Calculated properties

Formula  Symmetry  System  experimental value  Theory  Result
YScSe<sub>2</sub>  R3m  -  -  r2SCANh  density 5.46 g/cm^3; energy above the convex hull of competing phases 1 meV atom⁻¹
In<sub>2</sub>AsS  P4/mmm  (210) surface  -  RPBE  adsorption energy of intact H<sub>2</sub>O (RPBE) -0.18 eV
ThRhSn  P-62m  neutral Th vacancy (V<sub>Th</sub>)  -  DFT-r2SCAN  M<sub>tot</sub>(with vacancy) − M<sub>tot</sub>(pristine) 0.00 μB
YCrO3  Pnma  -  ordered moment 2.96 μB (for Cr, 4.2 K)  DFT-HSE06  max. atomic moment 2.40 μB; saturation magnetic polarisation J<sub>s</sub> 0.00 T; energy gain of the FM state over the most stable alternative spin configuration -28 meV per magnetic atom
ScNi<sub>4</sub>Ge<sub>2</sub>  P4<sub>2</sub>/mnm  H interstitial (H<sub>i</sub>)  -  DFT-r2SCAN  E<sub>bind</sub> (single H interstitial) 0.00 eV; relaxation volume Ω<sub>rel</sub> of an interstitial hydrogen atom 3.9 Å^3; change in the cell's net magnetic moment due to a single hydrogen interstitial 0.00 μB
PmIr<sub>2</sub>P<sub>2</sub>  P4/nmm  (110) surface, slab: large  -  RPBE  E<sub>ad</sub> of H using RPBE -0.48 eV
Hg<sub>7</sub>Cd<sub>8</sub>IrSe<sub>8</sub>S<sub>8</sub>  P1  -  -  r2SCAN+rVV10  magnetic moment 0.00 Bohr magnetons per atom
chalcopyrite CdSiAs2  I-42d  (110) surface, sites: 1  -  the study of adsorption in the RPA (on RPBE's orbitals and r2SCAN's structures)  H adsorption energy (RPA) 0.08 eV
SnBi  I-4m2  -  -  r2SCAN+rVV10  modulus of rigidity (G) 15 GPa; E-modulus 42 GPa
calcium manganite  R-3  -  -  DFT-r2SCAN  modulus of rigidity (G) 66 GPa; E-modulus 174 GPa
weberite-type Na<sub>2</sub>ZnGaF<sub>7</sub>  -  -  -  DFT-HSE06  theoretical E<sub>g</sub> 6.44 eV
inverse perovskite Ti<sub>3</sub>InN  -  neutral N vacancy (V<sub>N</sub>), N-rich conditions  -  DFT-r2SCAN  energy of formation 3.99 eV